First-principles data

compound	case	method	remark	result
hydroxylated w-ZnO(0001) with a bridging OH coverage of 5.6 nm⁻²	surface Zn atom (bonded to 3 O, and to O of the adsorbate; 1.3 Å below the adsorbate-free surface's top heavy atom) beside intact adsorbed CO, surface concentration Γ = 0.92 nm⁻²	r²SCAN on r²SCAN+rVV10 geometries	the slab has an unscreened polarization field; a bond of the surface opens	Bader charge of Zn (ground state) 1.30 e; Bader charge of Zn (with the core hole, counting its charge) 1.88 e
Zn substituted at the Ta position in non-crystalline Ta₇₅Si₂₅	averaged over the different sites	DFT (r2SCAN)	a learned potential made the glass	Bader charge of Zn -0.35 e; Bader volume of Zn 14.1 Å³; magnetic moment of Zn 0 μB; distance from Zn to its nearest atom 2.46 Å
monoclinic Ga₂O₃	Zn–Cl complex (Zn_Ga–Cl_O), charge 0, on the O site with 3 Ga at 1.84 to 1.94 Å and the Ga site with 4 O at 1.84 to 1.87 Å, atom: Zn with 3 O at 1.86 to 1.89 Å and 1 Cl at 2.35 Å, part of the defect	DFT (r2SCAN)	-	Bader charge of Zn (ground state) 1.28 e